First-principles data

- wurtzite AlN in P63mc, Li_Al-v_N complex, charge +2, spin 1/2, about Cs symmetry, nucleus: N with 3 Al at 1.82 to 1.85 Å and 1 Li at 1.86 Å, 3.31 Å from the atom with the most spin, mean of 2 alike: HSE06 hybrid DFT p-orbital spin population in the atom's PAW sphere 0.035 electrons
- baddeleyite (ZrO2), Cl_O-Ge_Zr complex, charge 0, spin 1/2, on the O site with 3 Zr at a mean 2.09 Å, about C1 symmetry, nucleus: O with 1 Ge at 1.82 Å and 2 Zr at 2.06 to 2.17 Å, 1.82 Å from the atom with the most spin: HSE06 hybrid DFT (remark: this charge is never the stable one) p-orbital spin population in the atom's PAW sphere 0.040 electrons
- baddeleyite-type HfO2, Si_Hf-Cu_i complex, charge +2, spin 1/2, about C1 symmetry, nucleus: O with 1 Si at 1.84 Å, 1 Cu at 1.91 Å and 2 Hf at 2.40 to 2.42 Å, 1.91 Å from the atom with the most spin: HSE06 hybrid DFT p-orbital spin population in the atom's PAW sphere 0.082 electrons
- alpha-Al2O3, Pt_Al defect, charge -2, spin 1/2, about C1 symmetry, nucleus: O with 3 Al at 1.78 to 1.88 Å, 2.54 Å from the atom with the most spin: HSE06 hybrid DFT (remark: this charge is never the stable one) p-orbital spin population in the atom's PAW sphere 0.034 electrons